First-principles data

NaZnP [P4/nmm] (-1.5% uniaxial strain along [001]) was studied in DFT-PBEsol, where its computed E_g^dir equals 0.779 eV.